We ran HSE06 hybrid DFT on scandium replacing zirconium in a sheet of ZrTiSe2Te2 (1 in 12) (remark: doubtful) and found that its work function is 5.00 eV. We ran HSE06 hybrid DFT on antimony replacing arsenic in Sc4AsSe3 (No. 139) (1 in 4) (remark: doubtful: it includes the strain energy of another functional's geometry) and found that its substitution energy is 1.36 eV. We ran r2SCAN meta-GGA on hafnium replacing scandium in CrB-type ScSi (No. 63) (1 in 14) and found that its lattice constant a is 3.978 Å, its lattice constant b is 9.888 Å, its lattice constant c is 3.666 Å, its mean distance from the doped site to its 7 nearest neighbours is 2.797 Å and its change in volume per atom is -0.614 %. We ran HSEsol on iron replacing platinum in PtAg3 (No. 221) (1 in 8) and found that its net spin moment of the cell is 3.373 μB and its largest spin moment on one atom is 3.607 μB. When BaAuZnIn (11-20) (No. 160) (4.5 Å film) is calculated with optPBE-vdW (remark: doubtful: it includes the strain energy of another functional's geometry), the surface energy is 0.60 J/m². When a neutral missing carbon atom (site 1 of 3) in Hf4NbC5 (No. 12) (30-atom cell, from the pure elements) is calculated with HSE06 hybrid DFT (remark: doubtful: it includes the strain energy of another functional's geometry), the defect formation energy is 1.26 eV. When lead replacing sodium in K3NaCu2As2 (No. 6) (1 in 4) is calculated with DFT (PBEsol), the calculated gap between filled and empty levels is 0.000 eV. We ran r2SCAN+D3(BJ) on a two-dimensional structure of ZrPt4S5Se5 (No. 8) (1 layer) and found that its mean electron mass is 0.58 electron masses. When lead replacing bismuth in Ba2BiTaO6 (No. 148) (1 in 4) is calculated with vdW-DF-cx (remark: doubtful), the net spin moment of the cell is 0.407 μB and the largest spin moment on one atom is 0.098 μB. When ZrNi2Cu (100) (No. 139) (3.8 Å film) is calculated with DFT (PBEsol), the surface energy is 2.18 J/m². We ran r2SCAN meta-GGA on Co (0001) (No. 191) (8.8 Å film) and found that its surface energy is 2.72 J/m². Experimentally, Co (Fm-3m) has a mean surface energy of 1.95 J/m² (solid-vapour, near melting point). We ran r2SCAN meta-GGA on HfTi3Pd2 (110) (No. 99) (4.4 Å film) and found that its work function is 4.12 eV. We ran r2SCAN meta-GGA on a neutral Ir vacancy in HfIr2Zn (Fm-3m) (32-atom cell) and found that its density of states within about 0.4 eV of the Fermi level is 0.236 states/eV per atom. We ran DFT-LDA on the (11-20) surface of Y3ScC2Se2 (P3m1) (3.7 Å film) (remark: doubtful: it includes the strain energy of another functional's geometry) and found that its surface energy is 1.21 J/m². When Na2AgPbCl6 (R3) is calculated with MS-B86bl, the density of states within about 0.4 eV of the Fermi level is 0.274 states/eV per atom. When a two-dimensional structure of AsS2 (No. 5) (2 layers) is calculated with mTASK (remark: doubtful: the cells may differ in a second way, such as a distortion that only some of them made, so their differences needn't come from the stated change), the ionization potential is 5.83 eV.